Computed values

La3Ir0.375Ta0.625O7 (Cmcm, orthorhombic), statistically disordered mixed crystal
functional: r2SCAN meta-GGA
enthalpy of mixing: 1.1 meV per atom
mixing enthalpy interaction parameter: 0.053 eV per shared site
mass density: 7.25 g/cm^3
relative volume of mixing ΔV_mix/V_Vegard: 0.4 %

Ni0.733Fe0.267Al (Pm-3m), random alloy
functional: r2SCAN meta-GGA
enthalpy of mixing: -1.5 meV per atom
mixing enthalpy interaction parameter: -0.016 eV per shared site
mass density: 5.98 g/cm^3
relative volume of mixing ΔV_mix/V_Vegard: -1.5 %